Computed values

Task: estimate the r2SCAN shifted to the HSE06 gap result for Ba2CuO2F2 (I4/mmm).
Answer: onset of direct absorption at 1 per μm 3.53 eV, theoretical onset above band gap 0.89 eV, onset of direct absorption at 10 per μm 3.53 eV, direct absorption at 589 nm 0.00 per μm and efficiency of an ideal solar cell 0.5 μm thick by direct absorption 0.8 %

Task: estimate the DFT (r2SCAN) result for hafnium palladium germanide (HfPd6Ge) (Cmmm).
Answer: bulk modulus 178 GPa